formula, theory, remark, result
amorphous Ge27Se50S23, r²SCAN with HSE06's shift, "a learned potential made the glass; this method failed a lab check: Tauc gap, between like materials", calculated Tauc gap 2.088 eV
amorphous Fe78Co12Zr10 alloy, DFT (r2SCAN), a learned potential made the glass; some cells are partly ordered, harmonic heat capacity (500 K) 0.406 J/(g K); harmonic heat capacity (600 K) 0.409 J/(g K)
amorphous 73.4HfO2·15.8Al2O3·10.8Ta2O5, r²SCAN+rVV10, a learned potential made the glass, density 8.06 g/cm³
amorphous 73.7HfO2·21.1ZrO2·5.3Al2O3, r²SCAN+rVV10, a learned potential made the glass, density 8.25 g/cm³